A Ta atom (bonded to 5 Cl, and to O of the surface) of intact adsorbed TaCl5 on ZrO2(-111) (monoclinic, clean surface) (adsorbate coverage of 0.75 per nm²) was studied in HSE06 ΔSCF on r2SCAN+rVV10 geometries (remark: its lab check passed, but had no case like this; its calibration, in a metal, may not carry over; less sure for a transition metal in a compound), where its core-level Ta 4f7/2 binding energy (from the vacuum level of the adsorbate-free surface, calibrated to one measured line) equals 32.03 eV. A surface Ta atom (bonded to 10 Ta, and to 6 C of the adsorbate; 0.2 Å above the adsorbate-free surface's top heavy atom) beside intact adsorbed aniline on Ta(110) (clean surface) (adsorbate coverage of 0.81 per nm²) was studied in RPBE ΔSCF on r2SCAN+rVV10 geometries (remark: its lab check passed, but had no case like this), where its core-level Ta 4f7/2 binding energy (from the Fermi level, calibrated to one measured line) equals 22.66 eV and its core-level Ta 4f7/2 binding-energy shift (relative to the substrate's own line) equals 1.10 eV. Within PBEsol ΔSCF on r2SCAN+rVV10 geometries, a Ta atom (in Cl4Ta; bonded to 4 Cl, and to O of the surface) of the adsorbed product of the step O-H* + TaCl5 → O-TaCl4* + HCl on hydroxylated hexagonal La2O3(0001), with 10.0 OH per nm² (coverage 0.83 per nm²) (remark: its lab check passed, but had no case like this; one of several forms of this termination; the surface is metastable, as it has a lower form; its calibration, in a metal, may not carry over; the product may have lower forms; a little less sure, as it converged slowly; less sure for a transition metal in a compound) is found to have a core-level Ta 4f7/2 binding energy (from the vacuum level of the adsorbate-free surface, calibrated to one measured line) of 30.51 eV. A surface Ta atom (bonded to 5 N, and to 2 F and W of the adsorbate; level with the adsorbate-free surface's top heavy atom) beside intact adsorbed WF6 on clean cubic TaN(100) in a distorted geometry (adsorbate coverage of 0.65 per nm²) was studied in RPBE ΔSCF on r2SCAN+rVV10 geometries (remark: its lab check passed, but had no case like this; the thin slab distorts; the surface is metastable, as it has a lower form; a lower magnetic state wasn't used; the slab is probably too thin, so it may be 0.4 eV off; its calibration, in a metal, may not carry over; a bond of the surface opens), where its core-level Ta 4f7/2 binding energy (from the Fermi level, calibrated to one measured line) equals 23.95 eV.